B1 SiC, +3% biaxial (001) strain at constant perpendicular cell length by PET-MAD-S 1.6 (machine-learned potential) → E_strained − E_unstrained 24.86 meV/atom, average in-plane stress (σ_xx + σ_yy)/2 (tensile > 0) 14.98 GPa
TaNbO5 (space group Pmc21), -0.75% uniaxial strain along [010] by GGA-PBE → E_strained − E_unstrained 0.186 meV/atom, tension-positive uniaxial stress -0.209 GPa